compound & case & method & remark & result \\
\hline
gaseous Ru(dmbd)(CO)2⁺ & doublet, cation of: dicarbonyl(2,3-dimethylbutadiene)ruthenium & ωB97X-D3(BJ) & - & zero-point energy correction 4.405 eV \\
gaseous AuMe3(PMe3)⁻ & doublet, in loosely held pieces, anion of: trimethyl(trimethylphosphine)gold & ωB97X-D3(BJ) & the ion is at best metastable & zero-point energy correction 5.961 eV \\
gaseous SiF2(NH3)⁻ & doublet, in loosely held pieces, anion of: amminedifluorosilicon & ωB97X-D3(BJ) & the ion is at best metastable & zero-point energy correction 1.090 eV; lowest harmonic vibrational frequency 42 cm⁻¹; maximum harmonic vibrational wavenumber 3592 cm⁻¹ \\
gaseous ZrCl3(NMe2)⁻ & doublet, anion of: trichloro(dimethylamido)zirconium & ωB97X-D3(BJ) & - & zero-point energy correction 2.291 eV \\
gaseous ScH2(NH2)⁻ & doublet, anion of: amidodihydridoscandium & ωB97X-D3(BJ) & - & zero-point energy correction 0.843 eV; lowest harmonic vibrational frequency 118 cm⁻¹; maximum harmonic vibrational wavenumber 3626 cm⁻¹ \\
gaseous TiCl2Br2 & name: dibromodichlorotitanium & ωB97X-D3(BJ) & - & zero-point energy correction 0.141 eV; lowest harmonic vibrational frequency 83 cm⁻¹; maximum harmonic vibrational wavenumber 521 cm⁻¹ \\
gaseous ZrCl3(SMe)⁻ & doublet, anion of: trichloro(methanethiolato)zirconium & ωB97X-D3(BJ) & - & zero-point energy correction 1.140 eV \\
gaseous TeO2Br⁺ & singlet, rearranged, cation of: bromodioxotellurium & ωB97X-D3(BJ) & - & zero-point energy correction 0.181 eV \\
gaseous Ga(acac)2 & name: bis(acetylacetonato)gallium & ωB97X-D3(BJ) & - & zero-point energy correction 6.156 eV \\
gaseous SnCl2I⁻ & singlet, anion of: dichloroiodotin & ωB97X-D3(BJ) & - & zero-point energy correction 0.064 eV \\
gaseous S2Cl2⁺ & doublet, cation of: disulfur dichloride & ωB97X-D3(BJ) & - & zero-point energy correction 0.140 eV \\
gaseous IrCp(NH3) & name: ammine(cyclopentadienyl)iridium & ωB97X-D3(BJ) & - & zero-point energy correction 3.336 eV \\
gaseous Sn(hmds) & name: (bis(trimethylsilyl)amido)tin & ωB97X-D3(BJ) & - & zero-point energy correction 6.262 eV \\
gaseous GaBr3(py)⁻ & doublet, anion of: tribromo(pyridine)gallium & ωB97X-D3(BJ) & - & zero-point energy correction 2.469 eV \\
gaseous Mo(EtCp)(CO)2(NO)⁻ & doublet, anion of: dicarbonyl(ethylcyclopentadienyl)(nitrosyl)molybdenum & ωB97X-D3(BJ) & - & zero-point energy correction 4.476 eV \\
gaseous MoO2Cl(NEt2)⁺ & doublet, cation of: chloro(diethylamido)dioxomolybdenum & ωB97X-D3(BJ) & the ion is at best metastable & zero-point energy correction 4.002 eV \\
gaseous SbFBr & name: bromofluoroantimony & ωB97X-D3(BJ) & - & zero-point energy correction 0.065 eV \\
gaseous Hf(NEt2)3⁺ & singlet, rearranged, cation of: tris(diethylamido)hafnium & ωB97X-D3(BJ) & - & zero-point energy correction 11.425 eV \\
gaseous SrI2⁺ & doublet, rearranged, cation of: strontium diiodide & ωB97X-D3(BJ) & - & zero-point energy correction 0.030 eV \\
gaseous IrHCl⁺ & triplet, cation of: chlorohydridoiridium & ωB97X-D3(BJ) & - & zero-point energy correction 0.218 eV \\
gaseous ZrCl3(NEt2)⁻ & doublet, anion of: trichloro(diethylamido)zirconium & ωB97X-D3(BJ) & - & zero-point energy correction 3.849 eV \\
gaseous SiF(NH3)⁺ & singlet, cation of: amminefluorosilicon & ωB97X-D3(BJ) & - & zero-point energy correction 1.131 eV; lowest harmonic vibrational frequency 43 cm⁻¹; maximum harmonic vibrational wavenumber 3529 cm⁻¹ \\
gaseous HfI⁺ & singlet, cation of: hafnium monoiodide & ωB97X-D3(BJ) & - & zero-point energy correction 0.016 eV; harmonic frequency 263 cm⁻¹ \\
gaseous C2F5I⁺ & doublet, cation of: pentafluoroiodoethane & ωB97X-D3(BJ) & - & zero-point energy correction 0.722 eV; lowest harmonic vibrational frequency 41 cm⁻¹; maximum harmonic vibrational wavenumber 1366 cm⁻¹ \\